DFT results

Formula	Space group	Method	Remark	Largest atomic moment [μB]	Magnetisation [T]	Size of the spin polarisation at Fermi level [%]	Lead of parallel spins over the best other order [meV per magnetic atom]
TiRuAs	Ima2, No. 46	DFT-r2SCAN	the magnetic order is undecided	0.49	0.08	0.00	0.0